Calculated properties

HSE06 on r2SCAN geometries predicts that an O atom (bonded to 1 In and 2 Ga; to 1 In and 3 Ga without the defect; 3.50 Å from the defect) at interstitial H (charge -1; as a hydroxyl; nearest metals Ga at 2.4 Å, Ga at 2.6 Å, Ga at 2.7 Å, Ga at 2.7 Å and Ga at 2.8 Å) in amorphous oxide of In and Ga in the atomic ratio 1:5 (remark: such values missed their lab check; a learned potential made the glass; metals trap two of the electrons, and in HSE06 such forms are almost never as stable as charge +1) has a ¹⁷O quadrupolar coupling constant C_Q of 5.95 MHz.